Task: estimate the B3LYP-D4/C-PCM result for the third intermediate in the aqueous cleavage of the Si-O bond of Si(OSiH3)2(OH)-OH (a cluster model of SiO2) by F⁻ with NH4⁺ (3 further explicit waters, etchant at 1 mol/L, its parts already together, associative path; at this point: adduct).
Answer: Si–O(leaving group) distance 1.936 Å, interatomic distance between Si and F in the new bond 1.709 Å and ∠(new ligand–central atom–leaving group) 178 deg

Task: estimate the B3LYP-D4/C-PCM result for the second intermediate in the aqueous cleavage of the Si-O bond of Si(CH3)(OH)2-OSi(OH)3 (a cluster model of a low-k organosilicate) by H2F3⁻ (3 further explicit waters, etchant at 1 mol/L, associative path; at this point: adduct).
Answer: Si–O(leaving group) distance 1.974 Å, interatomic distance between Si and F in the new bond 1.711 Å and ∠(new ligand–central atom–leaving group) 173 deg

Task: estimate the ωB97X-D3(BJ) result for the transition state of the gas-phase ligand exchange Rh(acac)(cod) + SiH(CH3)3 → RhH(cod) + Si(CH3)3(OC(CH3)(CHC(CH3)(O))) (singlet path; acac: acetylacetonate, cod: 1,5-cyclooctadiene).
Answer: length of the developing silicon–oxygen bond 2.12 Å and Mayer bond order of the developing silicon–oxygen bond 0.42

Task: estimate the B3LYP-D4/C-PCM result for aqueous Si-OH at a bridgehead of the cage Si(OSiH2O)3SiH (prior to attack on the bond marked by the dash).
Answer: Si–O(leaving group) distance 1.620 Å

Q: What does B3LYP-D4/C-PCM give for the second transition state in the aqueous cleavage of the Si-O bond of Si(OH)3-OSi(OH)2F (a cluster model of SiO2) by water (helped by H3PO4) (3 further explicit waters, etchant at 1 mol/L, associative path; at this point: Si-O breaks and 2 H transfers)?
A: The Si–O(leaving group) distance is 1.927 Å and the imaginary-mode frequency ν_i (magnitude) is 556 1/cm.

Task: estimate the B3LYP-D4/C-PCM result for the third transition structure of water cleaving the Si-O bond of SiF3-OSi(OH)3 (SiO2 cluster model) in aqueous solution (no further explicit waters, etchant at 1 mol/L, associative path; at this point: Si-O breaks).
Answer: Si–O(leaving group) distance 2.221 Å and imaginary-mode frequency ν_i (magnitude) 134 1/cm

Q: What does B3LYP-D4/C-PCM give for the first transition state (TS1) for HF2⁻ attack on Si(OH)2F-OSiH3 (a cluster representing SiO2) leading to Si–O bond rupture in water (no further explicit waters, etchant at 1 mol/L, associative path; at this point: Si-F forms)?
A: The Si–O(leaving group) distance is 1.627 Å, the imaginary-mode frequency ν_i (magnitude) is 146 1/cm, the r(Si–F, forming) is 2.299 Å and the attack angle relative to the bond to the leaving group is 82 deg.

Q: What does B3LYP-D4/C-PCM give for the first intermediate on the reaction path for Si–O cleavage by OH⁻(aq) in SiO2 modeled as the Si(OSiH3)F2-OSiH3 cluster (6 further explicit waters, etchant at 1 mol/L, associative path; at this point: adduct)?
A: The Si–O(leaving group) distance is 1.678 Å.

Task: estimate the B3LYP-D4/C-PCM result for the fourth transition state in the aqueous cleavage of the Si-O bond of Si(OSiH3)2F-OSiH3 (a cluster model of SiO2) by water (helped by F⁻) (3 further explicit waters, etchant at 1 mol/L, associative path; at this point: Si-O breaks).
Answer: Si–O(leaving group) distance 2.173 Å and imaginary-mode frequency ν_i (magnitude) 92 1/cm

Task: estimate the B3LYP-D4/C-PCM result for the second intermediate in the aqueous cleavage of the Si-O bond of Si(OH)3-OB(OH)3⁻ (a cluster model of borosilicate glass) by HF with H3PO4 (3 further explicit waters, etchant at 1 mol/L, its parts already together, associative path; at this point: adduct).
Answer: Si–O(leaving group) distance 1.920 Å, interatomic distance between Si and F in the new bond 1.689 Å and ∠(new ligand–central atom–leaving group) 177 deg

Task: estimate the B3LYP-D4/C-PCM result for the second intermediate in the aqueous cleavage of the Si-O bond of Si(OH)3-OH by HF (6 further explicit waters, etchant at 1 mol/L, associative path; at this point: adduct).
Answer: Si–O(leaving group) distance 1.839 Å, interatomic distance between Si and F in the new bond 1.714 Å and ∠(new ligand–central atom–leaving group) 178 deg

Task: estimate the B3LYP-D4/C-PCM result for the second intermediate in the aqueous cleavage of the Si-O bond of Si(CH3)F2-OSiH3 (a cluster model of a low-k organosilicate) by HF (3 further explicit waters, etchant at 1 mol/L, associative path; at this point: adduct).
Answer: Si–O(leaving group) distance 1.976 Å

Task: estimate the B3LYP-D4/C-PCM result for the second intermediate in the aqueous cleavage of the Si-O bond of Si(OSiH3)3-OSiH3 (a cluster model of SiO2) by HF with HCl (3 further explicit waters, etchant at 1 mol/L, its parts already together, associative path; at this point: adduct).
Answer: Si–O(leaving group) distance 2.016 Å, interatomic distance between Si and F in the new bond 1.690 Å and ∠(new ligand–central atom–leaving group) 177 deg

Task: estimate the B3LYP-D4/C-PCM result for the first transition state in the aqueous cleavage of the Si-O bond of Si(C(CH3)3)(OH)2-OSiH3 (a cluster model of a low-k film or a silane's monolayer) by HF2⁻ (3 further explicit waters, etchant at 1 mol/L, associative path; at this point: Si-F forms).
Answer: Si–O(leaving group) distance 1.683 Å, imaginary-mode frequency ν_i (magnitude) 150 1/cm, r(Si–F, forming) 2.233 Å and attack angle relative to the bond to the leaving group 167 deg

Task: estimate the B3LYP-D4/C-PCM result for the second transition state in the aqueous cleavage of the Si-O bond of SiH2(SiH3)-OH (a cluster model of silicon) by OH⁻ (3 further explicit waters, etchant at 1 mol/L, associative path; at this point: Si-O breaks).
Answer: Si–O(leaving group) distance 2.429 Å and imaginary-mode frequency ν_i (magnitude) 127 1/cm

Q: What does B3LYP-D4/C-PCM give for the reaction intermediate for cleavage of the Si–O bond in Si(OSiH3)F2-OSiH3 (SiO2 cluster model) by H3PO4 in aqueous solution (1 further explicit water, etchant at 1 mol/L, associative path; at this point: adduct)?
A: The Si–O(leaving group) distance is 1.660 Å.

Q: What does B3LYP-D4/C-PCM give for transition state 3 of H3O⁺-promoted hydrolytic cleavage of the Si-O bond in the SiO2 model cluster SiF3-OSi(OH)3, aqueous (1 further explicit water, etchant at 1 mol/L, associative path; at this point: Si-O breaks)?
A: The Si–O(leaving group) distance is 2.146 Å and the imaginary-mode frequency ν_i (magnitude) is 97 1/cm.

Q: What does B3LYP-D4/C-PCM give for the first intermediate in the aqueous cleavage of the Si-O bond of Si(OSiH3)3-OH (a cluster model of SiO2) by HO2⁻ (keeping its O-O bond) (3 further explicit waters, etchant at 1 mol/L, associative path; at this point: adduct)?
A: The Si–O(leaving group) distance is 1.663 Å.

Q: What does B3LYP-D4/C-PCM give for the second transition state in the aqueous cleavage of the Si-O bond of Si(OSi(OH)3)F2-OSi(OH)3 (a cluster model of SiO2) by acid hydrolysis with H3O⁺ (3 further explicit waters, etchant at 1 mol/L, associative path; at this point: H transfer)?
A: The Si–O(leaving group) distance is 1.776 Å and the imaginary-mode frequency ν_i (magnitude) is 286 1/cm.

Task: estimate the B3LYP-D4/C-PCM result for the second saddle point along the reaction coordinate for Si–O cleavage by HF2⁻ in water (SiO2 modeled as a SiF3-OSi(OH)3 cluster) (6 further explicit waters, etchant at 1 mol/L, associative path; at this point: Si-F forms and H transfer).
Answer: Si–O(leaving group) distance 1.672 Å, imaginary-mode frequency ν_i (magnitude) 106 1/cm, r(Si–F, forming) 2.676 Å and attack angle relative to the bond to the leaving group 79 deg

Q: What does B3LYP-D4/C-PCM give for the first transition state in the aqueous cleavage of the Si-O bond of Si(OSiH3)2(O⁻)-OSiH3 (a cluster model of SiO2 in an alkali) by HF with H3O⁺ (3 further explicit waters, etchant at 1 mol/L, its parts already together, associative path; at this point: Si-F forms and H transfer)?
A: The Si–O(leaving group) distance is 1.633 Å, the imaginary-mode frequency ν_i (magnitude) is 151 1/cm, the r(Si–F, forming) is 2.215 Å and the attack angle relative to the bond to the leaving group is 81 deg.

Q: What does ωB97X-D3(BJ) give for the product complex of the gas-phase ligand exchange Rh(hfac)(CO)2 + SiH3N(CH3)2 → Rh(N(CH3)2)(CO)2 + SiH3OC(CF3)(CHC(CF3)(O)) (singlet; hfac: hexafluoroacetylacetonate)?
A: The d(Si–O) for the bond formed by the reaction is 1.85 Å and the Mayer bond order for the silicon–oxygen bond established in the course of the reaction is 1.15.

Task: estimate the B3LYP-D4/C-PCM result for the third reaction intermediate for HF2⁻-induced rupture of the Si-O bond in a SiF3-OSiH3 cluster representing SiO2, in aqueous solution (2 further explicit waters, etchant at 1 mol/L, associative path; at this point: adduct).
Answer: Si–O(leaving group) distance 1.910 Å

Task: estimate the B3LYP-D4/C-PCM result for the second transition state in the aqueous cleavage of the Si-O bond of Si(CH3)2-O in the ring Si(CH3)2O(SiH2O)3 (a cluster model of a low-k organosilicate) by OH⁻ (3 further explicit waters, etchant at 1 mol/L, associative path; at this point: Si-O breaks).
Answer: Si–O(leaving group) distance 2.350 Å and imaginary-mode frequency ν_i (magnitude) 110 1/cm

Q: What does B3LYP-D4/C-PCM give for the second transition state in the aqueous cleavage of the Si-O bond of Si(OSiH3)2F-OSiH3 (a cluster model of SiO2) by acetic acid (3 further explicit waters, etchant at 1 mol/L, associative path; at this point: Si-O breaks and H transfer)?
A: The Si–O(leaving group) distance is 2.325 Å and the imaginary-mode frequency ν_i (magnitude) is 127 1/cm.

Q: What does B3LYP-D4/C-PCM give for the second transition state in the aqueous cleavage of the Si-O bond of Si(CH2Cl)(CH3)2-OSiH3 (a cluster model of a silylated oxide or low-k film) by F⁻ (3 further explicit waters, etchant at 1 mol/L, associative path; at this point: Si-O breaks)?
A: The Si–O(leaving group) distance is 2.385 Å and the imaginary-mode frequency ν_i (magnitude) is 91 1/cm.

Task: estimate the B3LYP-D4/C-PCM result for the second transition state in the aqueous cleavage of the Si-O bond of Si(OH)3-OAs(OH)2 (a cluster model of arsenic-doped oxide) by HF2⁻ with NH4⁺ (3 further explicit waters, etchant at 1 mol/L, its parts already together, associative path; at this point: H transfer).
Answer: Si–O(leaving group) distance 1.789 Å and imaginary-mode frequency ν_i (magnitude) 644 1/cm

Q: What does B3LYP-D4/C-PCM give for the intermediate in the aqueous cleavage of the Si-O bond of Si(OH)-O at a corner of the cube Si8O12, whose other corners bear H (a cluster model of SiO2) by HF (3 further explicit waters, etchant at 1 mol/L, associative path; at this point: adduct)?
A: The Si–O(leaving group) distance is 1.730 Å, the interatomic distance between Si and F in the new bond is 1.727 Å and the ∠(new ligand–central atom–leaving group) is 175 deg.

Q: What does B3LYP-D4/C-PCM give for the third first-order saddle point for F⁻-induced rupture of the Si-O bond in a SiF3-OSi(OH)3 cluster representing SiO2, in aqueous solution (1 further explicit water, etchant at 1 mol/L, associative path; at this point: Si-O breaks and H transfer)?
A: The Si–O(leaving group) distance is 1.957 Å and the imaginary-mode frequency ν_i (magnitude) is 1224 1/cm.

Q: What does B3LYP-D4/C-PCM give for the first intermediate on the reaction path for Si–O cleavage by HF2⁻(aq) in SiO2 modeled as the SiF3-OSi(OH)3 cluster (no further explicit waters, etchant at 1 mol/L, associative path; at this point: adduct)?
A: The Si–O(leaving group) distance is 1.653 Å.

Q: What does B3LYP-D4/C-PCM give for the first transition state in the aqueous cleavage of the Si-O bond of SiF3-OAl(OH)2(H2O) (a cluster model of a silicate of Al) by water (3 further explicit waters, in pure water, associative path; at this point: Si-O forms and H transfer)?
A: The Si–O(leaving group) distance is 1.611 Å, the imaginary-mode frequency ν_i (magnitude) is 647 1/cm, the r(Si–O, forming) is 1.841 Å and the attack angle relative to the bond to the leaving group is 93 deg.

Q: What does B3LYP-D4/C-PCM give for the intermediate in the aqueous cleavage of the Si-O bond of Si(SiH3)3-OH (a cluster model of silicon) by OH⁻ (3 further explicit waters, etchant at 1 mol/L, associative path; at this point: adduct)?
A: The Si–O(leaving group) distance is 1.700 Å.